DFT results

DFT-r2SCAN run on Si substituting for Hf in a stack of amorphous HfO2 sandwiched between W(110) electrodes, with 6.2 nm⁻² of excess O, 3.2 angstrom from the electrode's outer atomic plane at interface no. 1, inside non-crystalline HfO2, bonding partners 7 O, 8.8×10¹³ per square centimetre (remark: one site in one model; includes a wider rearrangement of the stack; only its sign was checked against measurements) finished: ΔSBH for electrons (positive = increase in effective work function) = 0.02 eV
LAK run on O vacancy in a TaN(001)/amorphous HfO2/TaN(001) stack, 3.8 angstrom from the electrode's outer atomic plane at interface no. 1, inside non-crystalline HfO2, bonding partners 3 Hf, 8.0×10¹³ per square centimetre (remark: one site in one model; only its sign was checked against measurements) finished: ΔSBH for electrons (positive = increase in effective work function) = -0.02 eV
LAK run on La in place of Hf in a stack of (001) monoclinic HfO2 between (111) TiN electrodes, 2.7 Å from the electrode surface plane at interface 1, coordinated by 6 O, 6.3×10¹³ cm⁻² (remark: one site in one model; only its sign was checked against measurements) finished: ΔSBH for electrons (positive = increase in effective work function) = 0.22 eV
LAK run on Si_Ti in the Ti3AlC(001)/m-HfO2(001)/Ti3AlC(001) stack, on a site coordinated to 4 Al + 1 C + 1 O in the electrode plane adjoining interface 1, at an areal concentration of 7.5×10¹³ cm⁻² (remark: one site in one model; includes another atom's leaving its site; only its sign was checked against measurements) finished: ΔSBH for electrons (positive = increase in effective work function) = 0.08 eV
LAK run on C_O in orthorhombic Hf0.5Zr0.5O2 between TiN(111) electrodes with 5.6 extra O per nm², interface #1, 1.4 Å from the electrode's outermost atomic layer, first shell of 2 Hf and 3 Ti, 6.3×10¹³/cm² (remark: one site in one model; the oxide holds a little charge at the Fermi level; only its sign was checked against measurements) finished: ΔSBH for electrons (positive = increase in effective work function) = 0.15 eV
DFT-r2SCAN run on an N vacancy in a stack of monoclinic ZrO2(010) between TiN(001) electrodes with 5.5 more O per nm², 4.3 Å inside the electrode from interface 1, at a site bonded to 6 Ti, 9.2×10¹³ per cm² (remark: one site in one model; only its sign was checked against measurements) finished: ΔSBH for electrons (positive = increase in effective work function) = 0.02 eV
LAK run on an O vacancy in a stack of amorphous Al2O3 between TiN(001) electrodes, 2.0 Å from the electrode's outer plane at interface 2, at a site bonded to 2 Al + 1 Ti, 8.6×10¹³ per cm² (remark: one site in one model; only its sign was checked against measurements) finished: ΔSBH for electrons (positive = increase in effective work function) = 0.00 eV
LAK run on oxygen vacancy in Pt(111)/a-SiO2/Pt(111) stack, 3.8 angstrom from the electrode's outer atomic plane at interface no. 1, inside non-crystalline SiO2, bonding partners 2 Si, 9.9×10¹³ per square centimetre (remark: one site in one model; includes a wider rearrangement of the stack; run without spin; only its sign was checked against measurements) finished: ΔSBH for electrons (positive = increase in effective work function) = 0.02 eV
DFT-HSE06 run on Cl substituting for O in an orthorhombic Hf0.5Zr0.5O2 capacitor with W(001) electrodes, interface #1, 2.3 Å from the electrode's outermost atomic layer, first shell of 2 Hf and 1 W, 7.5×10¹³/cm² (remark: one site in one model; includes a wider rearrangement of the stack; only its sign was checked against measurements) finished: ΔSBH for electrons (positive = increase in effective work function) = 0.19 eV
DFT-PBEsol run on hydrogen interstitial in an molybdenum(110)/amorphous Al2O3/molybdenum(110) stack, distance to the outermost electrode plane 1.3 Å, interface 1, sheet density 8.9×10¹³ cm⁻² (remark: one site in one model; only its sign was checked against measurements) finished: ΔSBH for electrons (positive = increase in effective work function) = 0.00 eV